DFT results

According to MS2, Fe2CdO4 (I4_1/amd, #141) (remark: doubtful: it includes the strain energy of another functional's geometry) has an energy of formation of -1.5 eV per atom. As measured, Fe2CdO4 (Fd-3m) has a formation enthalpy of -1.584 eV/atom.